Calculated properties

Task: estimate the r2SCAN+rVV10 on rescaled r2SCAN geometries result for chlorine trapped by the nickel vacancy in Ni₃Si (Pm3̄m, No. 221) (remark: not checked against measurements; the small cell strains the interstitial, raising its energy).
Answer: log10 of the vacancy-to-host-atom ratio at which half of the chlorine is trapped at 100 °C -57.8, log10 of the vacancy-to-host-atom ratio at which half of the chlorine is trapped at 400 °C -31.8 and log10 of the vacancy-to-host-atom ratio at which half of the chlorine is trapped at 800 °C -19.7